DFT results

| Crystal | Space group | Functional | Result |
|---|---|---|---|
| MgCN<sub>2</sub> | R-3m, rhombohedral | DFT (r2SCAN) | electron effective mass 0.95 m_e |
| RuPSe | P2<sub>1</sub>/c, monoclinic | DFT (r2SCAN) | magnetic moment 0.00 μB/atom |